DFT results

## Ni12AlP3 (space group P4/mmm, tetragonal)
SevenNet-0 (machine-learned potential) results
average volume per atom: 10.6 Å^3/atom

## YCoAlGa (space group Cmc2_1, orthorhombic)
PET-OMat-S (machine-learned potential) results
average volume per atom: 17.6 Å^3/atom